Calculated properties

formula, space group, functional, formation energy [eV per atom]
Cu3V4O12, Cm, r2SCAN+U, -1.86
NpNdBaO6, P-31c, r2SCAN, -3.11
Np2NaCl8, P-1, r2SCAN+rVV10, -2.27
Sc4Mg3Ni, P4/mmm, r2SCAN, -0.14
Ni14CoV, Amm2, r2SCAN, -0.01
GaIn2Co2, Immm, r2SCAN, -0.01
Pa3Cs4Ge4O17, C2/m, r2SCAN, -2.65
RbMnSbSe3, Cmc21, r2SCAN+rVV10, -0.82